At the RPBE on r²SCAN+rVV10 geometries level, a shorted capacitor of polar (Pca21) Hf0.5Zr0.5O2 (001) between Mo(110) electrodes (8 cation planes thick, ordered alloy, bcc Mo strained to fit the film, abrupt single-domain model, polarization counted from cubic fluorite, with Hf in place of all the outermost cations at its top interface, at the top electrode) (remark: the same calculation in r2SCAN+rVV10 missed its lab check; includes any change in the interface's bonding) shows a ΔΦ$_{B}$ for electrons (P away from electrode − P toward electrode) of 0.00 eV.